r2SCAN+rVV10 run on ordered CoI₀.₇₅Br₂.₂₅ (No. 148) finished: formation energy = -0.4 eV per atom
DFT-PBE run on CsZn₂F₅ (No. 9), treated as non-magnetic finished: formation energy = -2.4 eV per atom
r2SCAN+rVV10 run on RbAsO2 (Ibam) finished: formation energy = -1.7 eV per atom
DFT-r2SCAN run on Rb₂MgBeF₆ (No. 225) finished: formation energy = -3.3 eV per atom
DFT-r2SCAN run on Na2WTcO6 (R3) finished: formation energy = -2.1 eV per atom
r2SCAN+rVV10 run on InAl₂Sb₃ (No. 44) finished: formation energy = -0.2 eV per atom
DFT-PBE run on KBH₄ (potassium tetrahydridoborate) (No. 129) finished: formation energy = -0.4 eV per atom; vs experiment: KBH4 (Fm-3m): formation enthalpy -227.4 kJ/mol (298 K)
DFT-r2SCAN run on Sr₂NiTaO₆ (No. 12) finished: formation energy = -2.7 eV per atom